Simulation summary

We ran r2SCAN+rVV10 on BPSe3 (space group P-3, No. 147) and found that its formation energy per atom is -0.21 eV atom⁻¹. We ran r2SCAN+rVV10 on RhZrTe4 (space group P-3m1, No. 164) and found that its formation energy per atom is -0.75 eV atom⁻¹. We ran r2SCAN+rVV10 on SbTe3 (space group R-3m) and found that its formation energy per atom is 0.03 eV atom⁻¹. When KLaTc2O6 (space group Pmn21, No. 31) is calculated with hybrid DFT (HSE06), the formation energy per atom is -2.15 eV atom⁻¹.